Simulation summary

formula; case; method; remark; electric quadrupole coupling constant C_Q of the O-17 nucleus [MHz]
InGaZnO4 in the amorphous phase; "O atom (bonded to 3 In and 1 Ga; 3.35 Å from the defect) at an O vacancy holding one H (charge +1; as H on metal; the missing O was bonded to 3 In and 1 Zn; nearest metals Zn at 1.8 Å, In at 2.1 Å, In at 2.4 Å, In at 2.5 Å and Ga at 3.6 Å)"; LAK on r2SCAN geometries; "such values missed their lab check; a learned potential made the glass"; 1.80